First-principles data

Compound, Symmetry, Theory, Calculated band-gap energy [eV]
EuSbO4, P21/c, HSE06, 3.5
Br4Cl2Rb2Se, No. 139, r²SCAN+rVV10, 1.9
PaRb2S6Sb2, No. 12, HSE06, 2.0
CuScOS, P4/nmm, HSE06, 2.7
Cl6KPb2Tl, No. 146, HSE06, 4.1
C7H10N2O, No. 29, HSE06, 4.0
Tl5Y3, No. 63, r²SCAN, 0.0
EuAu5Ga, I-4m2, HSE06, 0.0
CuLa3Ni, No. 12, r²SCAN, 0.0
Br9TeW, No. 11, r²SCAN+U+rVV10, 0.9
Hf3Si, No. 221, r²SCAN, 0.0
Be2H8LaNa, No. 147, HSE06, 4.5
AuRhTe2, No. 166, HSE06, 0.0
Li8Nb2O9, No. 2, HSE06, 4.9
BaBi2Sb, No. 123, r²SCAN+rVV10, 0.0
Ba2InS5Zr, No. 36, HSE06, 0.1